Calculated properties

compound & space group & method & remark & result \\
\hline
BeS & P63mc & r²SCAN & signs depend on the cell's orientation & ions' part of the Pockels coefficient (r33) 0.86 pm/V; ions' part of the Pockels coefficient (r13) -0.40 pm/V; ions' part of the Pockels coefficient (r51) -0.40 pm/V \\
BaCa(BO3)F & Cm & r²SCAN & signs depend on the cell's orientation & ions' part of the Pockels coefficient (r23) 2.14 pm/V; ions' part of the Pockels coefficient (r13) -0.93 pm/V; ions' part of the Pockels coefficient (r51) -0.73 pm/V; ions' part of the Pockels coefficient (r33) 0.68 pm/V; ions' part of the Pockels coefficient (r31) 0.50 pm/V; ions' part of the Pockels coefficient (r62) 0.49 pm/V \\
BeGeN$_{2}$ & Pna2$_{1}$ & r²SCAN & signs depend on the cell's orientation & ions' part of the Pockels coefficient (r33) 1.12 pm/V; ions' part of the Pockels coefficient (r13) -0.57 pm/V; ions' part of the Pockels coefficient (r23) -0.48 pm/V; ions' part of the Pockels coefficient (r42) -0.34 pm/V; ions' part of the Pockels coefficient (r51) -0.32 pm/V \\
P$_{2}$Se$_{2}$O$_{9}$ & Cc & r²SCAN & signs depend on the cell's orientation & ions' part of the Pockels coefficient (r51) -8.99 pm/V; ions' part of the Pockels coefficient (r11) -5.70 pm/V; ions' part of the Pockels coefficient (r33) 3.40 pm/V; ions' part of the Pockels coefficient (r31) -3.53 pm/V; ions' part of the Pockels coefficient (r13) 3.56 pm/V; ions' part of the Pockels coefficient (r62) -2.51 pm/V \\